First-principles data

Q: What does r2SCAN+rVV10 give for tetragonal Bi₂ZnO₂Cl₄ (space group #115)?
A: The bulk modulus B is 39 GPa.

Task: estimate the r²SCAN result for tetragonal ordered Cs₀.₅Na₀.₅H (space group #129).
Answer: bulk modulus B 14 GPa

Task: estimate the PBE result for tetragonal Hf₂Co (space group #140).
Answer: bulk modulus B 134 GPa

Task: estimate the r²SCAN result for tetragonal HfPt₅Zn₂ (space group #139).
Answer: bulk modulus B 219 GPa

Task: estimate the r²SCAN result for hexagonal Ca₂EuB₆ (space group #191).
Answer: bulk modulus B 120 GPa

Task: estimate the r²SCAN result for Mg3Ni2Cu3Sb3 (space group P3m1).
Answer: bulk modulus B 78 GPa

Q: What does PBE give for hexagonal NaNbS₂ (space group #194)?
A: The bulk modulus B is 77 GPa.

Task: estimate the r2SCAN+rVV10 result for cubic Fr₂LiIr(CN)₆ (space group #225).
Answer: bulk modulus B 32 GPa

Q: What does r²SCAN give for cubic Zr₂Ir₆B (space group #225)?
A: The bulk modulus B is 292 GPa.

Task: estimate the r²SCAN result for tetragonal Lu₂RuTe₂ (space group #122).
Answer: bulk modulus B 83 GPa

Q: What does r2SCAN+U give for cubic Mn₃Al₂Ge₃O₁₂ (space group #230)?
A: The bulk modulus B is 157 GPa.

Q: What does r²SCAN give for rhombohedral LiLa₂AsO₆ (space group #148)?
A: The bulk modulus B is 128 GPa.

Q: What does r²SCAN give for ZrRu3C (space group Pm-3m)?
A: The bulk modulus B is 277 GPa.

Q: What does r²SCAN give for rhombohedral K₄CdP₂ (space group #166)?
A: The bulk modulus B is 18 GPa.

Q: What does r²SCAN give for orthorhombic YIr₂B₂ (space group #70) (no spin)?
A: The bulk modulus B is 210 GPa.

Task: estimate the r2SCAN+rVV10 result for BaPtAs (space group P-6m2) (no spin).
Answer: bulk modulus B 78 GPa